Pb2ZnF6 (space group I4/mmm) (on the lattice of Ba2ZnF6) was studied in r²SCAN, where its strong-absorption onset (α = 10 μm⁻¹) equals 5.423 eV, its reflectance (589 nm) equals 8.455 %, its optical constant n at 589 nm equals 1.820, its extinction coefficient at 589 nm equals 0.000, its optical constant n at 193 nm equals 2.032 and its extinction coefficient at 193 nm equals 1.045.
ScB4N5 (space group Imm2) was studied in mTASK, where its strong-absorption onset (α = 10 μm⁻¹) equals 4.840 eV, its reflectance (589 nm) equals 15.68 %, its optical constant n at 589 nm equals 2.308, its extinction coefficient at 589 nm equals 0.072, its optical constant n at 193 nm equals 2.856 and its extinction coefficient at 193 nm equals 0.555.
Li8WSe3O16 (space group P2) was studied in HSE06, where its strong-absorption onset (α = 10 μm⁻¹) equals 5.012 eV, its reflectance (589 nm) equals 8.773 %, its optical constant n at 589 nm equals 1.842, its extinction coefficient at 589 nm equals 0.000, its optical constant n at 193 nm equals 1.983 and its extinction coefficient at 193 nm equals 0.505.
Ba3ZnSe4 (space group R-3c) (+0.8% uniaxial strain along [0001]) was studied in HSE06, where its strong-absorption onset (α = 10 μm⁻¹) equals 3.531 eV, its reflectance (589 nm) equals 16.42 %, its optical constant n at 589 nm equals 2.363, its extinction coefficient at 589 nm equals 0.000, its optical constant n at 193 nm equals 2.385 and its extinction coefficient at 193 nm equals 1.855.
Within evGW0@PBEsol, BaPb2O3 (space group C2/c) (at 2 GPa) is found to have a strong-absorption onset (α = 10 μm⁻¹) of 3.209 eV, a reflectance (589 nm) of 17.61 %, an optical constant n at 589 nm of 2.446, an extinction coefficient at 589 nm of 0.000, an optical constant n at 193 nm of 1.864 and an extinction coefficient at 193 nm of 1.403.
MgHfF6 (space group P-31c) was studied in HSE06, where its strong-absorption onset (α = 10 μm⁻¹) equals 10.21 eV, its reflectance (589 nm) equals 2.997 %, its optical constant n at 589 nm equals 1.419, its extinction coefficient at 589 nm equals 0.000, its optical constant n at 193 nm equals 1.494 and its extinction coefficient at 193 nm equals 0.000.
Pb3Be3S2Se4 (space group Cm) (+1.5% uniaxial strain along [010]) was studied in r²SCAN, where its strong-absorption onset (α = 10 μm⁻¹) equals 2.413 eV, its reflectance (589 nm) equals 28.84 %, its optical constant n at 589 nm equals 3.288, its extinction coefficient at 589 nm equals 0.306, its optical constant n at 193 nm equals 1.783 and its extinction coefficient at 193 nm equals 1.914.
HfZr2S4Se2 (space group P-3m1) was studied in LDA, where its strong-absorption onset (α = 10 μm⁻¹) equals 1.352 eV, its reflectance (589 nm) equals 42.42 %, its optical constant n at 589 nm equals 3.090, its extinction coefficient at 589 nm equals 2.176, its optical constant n at 193 nm equals 1.680 and its extinction coefficient at 193 nm equals 1.869.
LiBi2NbO6 (space group R3) (R3 order with 71% unlike pairs) was studied in HSE12s (remark: doubtful: a label or description may not fit the structure that was computed), where its strong-absorption onset (α = 10 μm⁻¹) equals 4.362 eV, its reflectance (589 nm) equals 18.25 %, its optical constant n at 589 nm equals 2.492, its extinction coefficient at 589 nm equals 0.000, its optical constant n at 193 nm equals 2.709 and its extinction coefficient at 193 nm equals 1.722.
Li2CuPS4 (space group I-42m) was studied in PBEsol, where its strong-absorption onset (α = 10 μm⁻¹) equals 2.129 eV, its reflectance (589 nm) equals 29.89 %, its optical constant n at 589 nm equals 3.358, its extinction coefficient at 589 nm equals 0.406, its optical constant n at 193 nm equals 2.163 and its extinction coefficient at 193 nm equals 1.345.
Mg2PbZnSe4 (space group Pm) was studied in HSE06, where its strong-absorption onset (α = 10 μm⁻¹) equals 2.939 eV, its reflectance (589 nm) equals 21.04 %, its optical constant n at 589 nm equals 2.695, its extinction coefficient at 589 nm equals 0.000, its optical constant n at 193 nm equals 2.046 and its extinction coefficient at 193 nm equals 1.752.
Within HSE06, Mo3WO12 (space group Cm) is found to have a strong-absorption onset (α = 10 μm⁻¹) of 4.121 eV, a reflectance (589 nm) of 17.35 %, an optical constant n at 589 nm of 2.428, an extinction coefficient at 589 nm of 0.000, an optical constant n at 193 nm of 2.120 and an extinction coefficient at 193 nm of 1.669.
Within rMGGAC, ZrSeTe (space group I212121) (+1% uniaxial strain along [010]) is found to have a strong-absorption onset (α = 10 μm⁻¹) of 2.145 eV, a reflectance (589 nm) of 28.12 %, an optical constant n at 589 nm of 3.201, an extinction coefficient at 589 nm of 0.407, an optical constant n at 193 nm of 1.311 and an extinction coefficient at 193 nm of 0.999.
Within evGW@r2SCAN, silver hexachlororhenate(IV) (space group Fm-3m) is found to have a strong-absorption onset (α = 10 μm⁻¹) of 4.763 eV, a reflectance (589 nm) of 11.38 %, an optical constant n at 589 nm of 2.018, an extinction coefficient at 589 nm of 0.000, an optical constant n at 193 nm of 1.956 and an extinction coefficient at 193 nm of 0.370.
Within r2SCAN0, lanthanum iron oxide (space group P4mm) is found to have a strong-absorption onset (α = 10 μm⁻¹) of 5.188 eV, a reflectance (589 nm) of 13.68 %, an optical constant n at 589 nm of 2.174, an extinction coefficient at 589 nm of 0.000, an optical constant n at 193 nm of 2.894 and an extinction coefficient at 193 nm of 0.075.
BaTaSbO6 (space group P312) was studied in PBEsol, where its strong-absorption onset (α = 10 μm⁻¹) equals 3.980 eV, its reflectance (589 nm) equals 12.23 %, its optical constant n at 589 nm equals 2.075, its extinction coefficient at 589 nm equals 0.000, its optical constant n at 193 nm equals 1.823 and its extinction coefficient at 193 nm equals 0.641.
Within r²SCAN, CuScS2 (space group P-4m2) (on the lattice of CuInS2) is found to have a strong-absorption onset (α = 10 μm⁻¹) of 2.206 eV, a reflectance (589 nm) of 34.17 %, an optical constant n at 589 nm of 3.800, an extinction coefficient at 589 nm of 0.221, an optical constant n at 193 nm of 1.715 and an extinction coefficient at 193 nm of 1.449.
filled β-cristobalite-type CsTaN2 was studied in r²SCAN, where its strong-absorption onset (α = 10 μm⁻¹) equals 2.700 eV, its reflectance (589 nm) equals 21.64 %, its optical constant n at 589 nm equals 2.740, its extinction coefficient at 589 nm equals 0.000, its optical constant n at 193 nm equals 2.041 and its extinction coefficient at 193 nm equals 0.642.
Within HSE06+D3, 4H-stannic sulfide (+1% uniaxial strain along [11-20]) is found to have a strong-absorption onset (α = 10 μm⁻¹) of 3.671 eV, a reflectance (589 nm) of 20.45 %, an optical constant n at 589 nm of 2.651, an extinction coefficient at 589 nm of 0.000, an optical constant n at 193 nm of 2.846 and an extinction coefficient at 193 nm of 1.933. Measurements on unstrained SnS2 (P-3m1) find a refractive index of 2.85 (in the basal plane).
Within DD-r2SCANH, Mg8Si3GeO16 (space group Pm) is found to have a strong-absorption onset (α = 10 μm⁻¹) of 9.028 eV, a reflectance (589 nm) of 4.695 %, an optical constant n at 589 nm of 1.553, an extinction coefficient at 589 nm of 0.000, an optical constant n at 193 nm of 1.645 and an extinction coefficient at 193 nm of 0.000.
Within r²SCAN, YScCO (space group P63mc) (on the lattice of YAlCO) is found to have a strong-absorption onset (α = 10 μm⁻¹) of 2.178 eV, a reflectance (589 nm) of 31.44 %, an optical constant n at 589 nm of 3.509, an extinction coefficient at 589 nm of 0.377, an optical constant n at 193 nm of 2.033 and an extinction coefficient at 193 nm of 1.028.
YInCl6 (space group C2/c) was studied in HSE06+D3(BJ), where its strong-absorption onset (α = 10 μm⁻¹) equals 5.534 eV, its reflectance (589 nm) equals 8.101 %, its optical constant n at 589 nm equals 1.796, its extinction coefficient at 589 nm equals 0.000, its optical constant n at 193 nm equals 2.296 and its extinction coefficient at 193 nm equals 0.305.
LiAgPb2Cl6 (space group R3) was studied in PBEsol, where its strong-absorption onset (α = 10 μm⁻¹) equals 3.429 eV, its reflectance (589 nm) equals 15.40 %, its optical constant n at 589 nm equals 2.292, its extinction coefficient at 589 nm equals 0.000, its optical constant n at 193 nm equals 1.797 and its extinction coefficient at 193 nm equals 1.274.
CaGa2Te4 (space group P-42m) was studied in r²SCAN, where its strong-absorption onset (α = 10 μm⁻¹) equals 2.576 eV, its reflectance (589 nm) equals 25.04 %, its optical constant n at 589 nm equals 2.985, its extinction coefficient at 589 nm equals 0.217, its optical constant n at 193 nm equals 1.778 and its extinction coefficient at 193 nm equals 1.838.
Within HSE06, BaSrBi2O6 (space group Cm) is found to have a strong-absorption onset (α = 10 μm⁻¹) of 1.797 eV, a reflectance (589 nm) of 48.00 %, an optical constant n at 589 nm of 2.643, an extinction coefficient at 589 nm of 2.657, an optical constant n at 193 nm of 2.219 and an extinction coefficient at 193 nm of 0.900.
Y5AgSe8 (space group I-4) (+2.25% shear strain between [001] and [100]) was studied in PBEsol, where its strong-absorption onset (α = 10 μm⁻¹) equals 1.988 eV, its reflectance (589 nm) equals 39.62 %, its optical constant n at 589 nm equals 4.297, its extinction coefficient at 589 nm equals 0.638, its optical constant n at 193 nm equals 1.779 and its extinction coefficient at 193 nm equals 2.252.
Ba3PbO4 (space group Amm2) was studied in SCAN, where its strong-absorption onset (α = 10 μm⁻¹) equals 3.053 eV, its reflectance (589 nm) equals 17.07 %, its optical constant n at 589 nm equals 2.408, its extinction coefficient at 589 nm equals 0.000, its optical constant n at 193 nm equals 1.689 and its extinction coefficient at 193 nm equals 0.834.
chalcopyrite CuBSe2 (+1% biaxial strain in the (100) plane) was studied in HSE06, where its strong-absorption onset (α = 10 μm⁻¹) equals 3.597 eV, its reflectance (589 nm) equals 23.13 %, its optical constant n at 589 nm equals 2.853, its extinction coefficient at 589 nm equals 0.000, its optical constant n at 193 nm equals 2.063 and its extinction coefficient at 193 nm equals 1.734.
PbAl2ZrO6 (space group Amm2) was studied in r²SCAN, where its strong-absorption onset (α = 10 μm⁻¹) equals 4.625 eV, its reflectance (589 nm) equals 14.18 %, its optical constant n at 589 nm equals 2.208, its extinction coefficient at 589 nm equals 0.000, its optical constant n at 193 nm equals 2.567 and its extinction coefficient at 193 nm equals 0.888.
Within r²SCAN, Rb3CoH6 (space group Fm-3m) (+2.4% biaxial strain in the (111) plane, other dimensions held) is found to have a strong-absorption onset (α = 10 μm⁻¹) of 4.307 eV, a reflectance (589 nm) of 9.939 %, an optical constant n at 589 nm of 1.921, an extinction coefficient at 589 nm of 0.000, an optical constant n at 193 nm of 1.344 and an extinction coefficient at 193 nm of 0.839.
chalcopyrite AgInSe2 (space group I-42d) was studied in HSE06, where its strong-absorption onset (α = 10 μm⁻¹) equals 2.570 eV, its reflectance (589 nm) equals 21.61 %, its optical constant n at 589 nm equals 2.701, its extinction coefficient at 589 nm equals 0.292, its optical constant n at 193 nm equals 2.268 and its extinction coefficient at 193 nm equals 1.508. Measurements on AgInSe2 (I-42d) find a refractive index of 2.62 (chalcopyrite, at 10600 nm).
SrO (space group P63/mmc) (+2% biaxial strain in the (11-20) plane) was studied in r²SCAN, where its strong-absorption onset (α = 10 μm⁻¹) equals 4.161 eV, its reflectance (589 nm) equals 10.74 %, its optical constant n at 589 nm equals 1.975, its extinction coefficient at 589 nm equals 0.000, its optical constant n at 193 nm equals 1.735 and its extinction coefficient at 193 nm equals 0.784. When unstrained SrO (rock-salt, Fm-3m) is measured, the refractive index is 1.87 (at 589 nm).